We ran LDA on the (110) surface of Ti3PN (Cmcm) (6.0 Å film) (remark: doubtful: it includes the strain energy of another functional's geometry) and found that its surface energy γ is 2.72 J m-2. When a (0001)-oriented surface of Pd$_{2}$Ag$_{7}$ (P-31m, no. 162) (20.8 Å film) is calculated with EAM (force field), the surface energy γ is 0.84 J m-2. We ran HSEsol on the (100) surface of SrCoSi (P4/nmm) (7.7 Å film) (remark: doubtful: it includes the strain energy of another functional's geometry) and found that its surface energy γ is 1.29 J m-2. We ran HSE on a (101)-oriented surface of RbAuS$_{2}$ (P4/mbm, no. 127) (14.5 Å film) and found that its surface energy γ is 0.54 J m-2. When a (0001)-oriented surface of Pt$_{3}$Pd (P6$_{3}$/mmc, no. 194) (4.6 Å film) is calculated with HISS (remark: doubtful: it includes the strain energy of another functional's geometry), the surface energy γ is 1.39 J m-2. We ran WC on a (0001)-oriented surface of Cu$_{3}$In (P6$_{3}$/mmc, no. 194) (10.7 Å film) (remark: doubtful: it includes the strain energy of another functional's geometry) and found that its surface energy γ is 1.25 J m-2. We ran r²SCAN on the (100) surface of Cd3Zn2S2Te3 (Imm2) (6.4 Å film) and found that its surface energy γ is 0.35 J m-2. When a (101)-oriented surface of SrCu$_{4}$Sn$_{2}$ (I4/mcm, no. 140) (14.0 Å film) is calculated with r2SCAN+SOC (remark: doubtful: it includes the strain energy of another functional's geometry), the surface energy γ is 0.95 J m-2. When a (001)-oriented surface of Sr$_{2}$Ga$_{3}$ (Cmcm, no. 63) (10.8 Å film) is calculated with r2SCAN+D3(BJ), the surface energy γ is 1.03 J m-2. We ran HSE on the (100) surface of Cs2PbF2Cl2 (I4/mmm) (7.3 Å film) and found that its surface energy γ is 0.20 J m-2. We ran r²SCAN on a (100)-oriented surface of VHfTaO$_{6}$ (P4$_{2}$nm, no. 102) (7.1 Å film) and found that its surface energy γ is 1.38 J m-2. We ran r²SCAN on a (100)-oriented surface of BaCu$_{2}$GaS$_{4}$ (I-42m, no. 121) (12.7 Å film) and found that its surface energy γ is 0.32 J m-2. When the (010) surface of Mg4La2PtCu (Amm2) (4.3 Å film) is calculated with r2SCAN+SOC, the surface energy γ is 0.93 J m-2. We ran PET-MAD-S 1.6 (machine-learned potential) on a (110)-oriented surface of Ba$_{2}$ZnIn (Fm-3m, no. 225) (8.7 Å film) and found that its surface energy γ is 0.48 J m-2. When a (100)-oriented surface of Tl$_{5}$BiSe$_{4}$ (C2/m, no. 12) (8.4 Å film) is calculated with SevenNet-0 (machine-learned potential), the surface energy γ is 0.02 J m-2. When a (010)-oriented surface of Ge$_{2}$Bi$_{2}$Se$_{5}$ (Cm, no. 8) (5.7 Å film) is calculated with PET-OMAD-S (machine-learned potential), the surface energy γ is 0.13 J m-2.